Task: estimate the r²SCAN ΔSCF result for an O atom (neighbours In at 2.08 Å (which has 4 O), In at 2.10 Å (4 O), In at 2.17 Å (5 O); 2.58 Å from the defect) at an O vacancy holding one H (charge +1; as H on metal; the missing O was bonded to 2 In and 1 Ga; nearest metals Ga at 1.7 Å, In at 2.2 Å, In at 2.3 Å, Ga at 3.0 Å and Zn at 3.1 Å) in low-density a-InGaZnO4 model with ρ = 4.75 g·cm⁻³ (remark: not checked against measurements; a learned potential made the glass; without the cell's charged background, about 0.2 eV higher per unit of positive charge).
Answer: core-level O 1s binding-energy shift (relative to its element's mean in the defect-free film) -0.11 eV